DFT results

1. CaNH in R3m: r²SCAN+rVV10 density ρ 2.75 g/cm³, energy above the convex hull of competing phases 35 meV atom⁻¹, atomisation energy per atom 4.06 eV/atom
2. tetragonal HfGeTe in #129: r²SCAN+D4 formation energy per atom -0.75 eV/atom
3. tetragonal HgRb2F4 in #139: DFT-r2SCAN (remark: without LO-TO splitting) highest phonon wavenumber at q = 0 (without LO–TO splitting) 379 cm⁻¹
4. tetragonal TcLaSi in #129: phonons alone in r²SCAN, at 300 K electron MFP at 300 K 4.0 nm
5. monoclinic CsBr4Cl in #11: an independent-particle absorption spectrum (r²SCAN+rVV10, shifted to HSE06's gap) optical anisotropy Δn (589 nm) 0.860, RI at 589 nm 2.21, calculated absorption onset relative to the band gap 0.30 eV
6. orthorhombic Tl3SeI in #63: r²SCAN+rVV10 calculated E_gap 0.36 eV
7. tetragonal PdNa2Cl4 in #123: DFT-r2SCAN optical dielectric constant 3.01
8. BaP2 in P21/c: r²SCAN+rVV10 with independent particles and HSE06's gap ε∞ (IPA) 9.35, spread in the absorption edge across light polarizations 0.50 eV, photovoltaic efficiency limit for an absorber thickness of 500 nm 25.5 %, absorption coefficient at 589 nm 15.76 per μm
9. hexagonal Pt3Mg2O8 in #186, temperature: 300: Boltzmann equation in r²SCAN mean κ_lat at T = 300 K obtained by solving the phonon Boltzmann equation with r2SCAN force constants 17.62 W/(m K), r2SCAN phonon thermal conductivity κph in the direction of poorest heat conduction at 300 K 7.75 W/(m K), r2SCAN anisotropy ratio (max/min) of the lattice thermal conductivity κL at 300 K 2.9, average frequency-normalised phonon broadening at 300 K at the r2SCAN level 0.9 %, fractional contribution of intermode tunnelling to κph at T = 300 K from the phonon Boltzmann equation in r2SCAN 2 %
10. orthorhombic SiS2: an independent-particle absorption spectrum (r²SCAN+rVV10, shifted to HSE06's gap) optical anisotropy Δn (589 nm) 0.215, RI at 589 nm 2.13, calculated absorption onset relative to the band gap 0.74 eV
11. Ba2B2O5 in P-1: r²SCAN+rVV10 atomic volume 15.3 Å³ per atom
12. monoclinic Cd6Sr3Sb4P2 in #12: r²SCAN+rVV10 energy above the convex hull of competing phases 19 meV atom⁻¹
13. rhombohedral TlBa4NaN2 in #166: r²SCAN+rVV10 density ρ 5.00 g/cm³, atomisation energy per atom 3.25 eV/atom
14. monoclinic RbAgI4O12 in #5: DFT-r2SCAN formation energy per atom -0.44 eV/atom
15. tetragonal NH4Hg2I3 in #111: HSE06+D3 calculated E_gap 0.43 eV
16. cubic GaV6Si in #200: DFT-r2SCAN density ρ 6.39 g/cm³, atomisation energy per atom 4.81 eV/atom, Fermi-level density of states 1.01 per eV per atom
17. Sc2W2AlC2N in R-3m: DFT-r2SCAN density ρ 8.78 g/cm³, energy above the convex hull of competing phases 17 meV atom⁻¹, atomisation energy per atom 6.77 eV/atom, Fermi-level density of states 0.30 per eV per atom
18. orthorhombic BiSbF6 in #31: rev-vdW-DF2 calculated E_gap 4.29 eV
19. monoclinic Ti2Pd3Te4 in #8: DFT-PBEsol atomic volume 24.0 Å³ per atom
20. rhombohedral AlCoSm2O6 in #148: r²SCAN+U, quasi-harmonic to first order average linear thermal expansion coefficient at 300 K (r2SCAN+U) 8.4 ppm/°C, mean linear thermal expansion coefficient from 300 to 1000 K calculated with r2SCAN+U 10.0 ppm/°C, thermodynamic Grüneisen parameter at 300 K from r2SCAN with a Hubbard U correction 1.77, thermal pressure coefficient (∂P/∂T)_V at 300 K (r2SCAN+U) 5.24 MPa/K
21. cubic AuCa2Ge in #225: DFT-r2SCAN atomic volume 23.5 Å³ per atom
22. La4O5Te in P-3m1: DFT-HSE06 static dielectric constant κ 22.9
23. trigonal Au2SrRbSb2 in #164: DFT-PBEsol square-wire resistivity ρ (w = 8 nm, T = 300 K) 27.2 micro-ohm cm
24. rhombohedral TeO3 in #167: r²SCAN, of the electrons alone birefringence δ 0.112, refractive index 2.129
25. orthorhombic ZnSb2 in #33: DFT-HSE06 calculated E_gap 1.22 eV
26. monoclinic NbSeS in #8: r²SCAN, from the optical spectrum Drude plasma energy ħω_p 1.92 eV
27. orthorhombic VLi3S4 in #31: DFT-r2SCAN atomic volume 20.7 Å³ per atom
28. rock-salt YbS in Fm-3m: DFT-HSE06 magnetic moment per atom 0.00 μB/atom
29. hexagonal BiHgRb in #194: r²SCAN+rVV10 magnetic moment per atom 0.00 μB/atom
30. trigonal Au2Sb4Te3 in #164, wavelength: 633, thickness: 10: DFT-PBEsol yellowness (b*) 0.00, CIELAB chroma C*ab 0.00, solar absorption efficiency of a flat surface 12 %, luminous transmittance in daylight (10 nm film) 17 %, spectral width of the hyperbolic region 0.00 eV, reflectance difference between polarizations at 633 nm 4 points
31. Rb4UO5 in I4, temperature: 300: Boltzmann equation in PET-OMat, on a structure that the potential relaxed and DFT didn't relative weight of the Wigner coherence term in κ_lat at 300 K (BTE with an ML interatomic potential) 9 %, proportion of heat-carrying phonon scattering due to 4-phonon interactions at 300 K (Peierls-Boltzmann equation, machine-learning force field) 10 %, MLIP-BTE mean free path Λ50 at 50% thermal conductivity accumulation at 300 K 23.3 nm
32. orthorhombic PdLu2O4 in #64: DFT-r2SCAN r2SCAN-BTE phonon thermal conductivity at 300 K, maximised over all directions 18.83 W/(m K), cutoff MFP giving half of the total lattice thermal conductivity at 300 K by the BTE with the r2SCAN meta-GGA 40.8 nm, direction-averaged phonon thermal conductivity of the isotopically pure crystal at 300 K from the Boltzmann transport equation with r2SCAN 14.66 W/(m K), 4-phonon to total scattering rate ratio for heat-carrying modes (phonon BTE, r2SCAN, 300 K) 3 %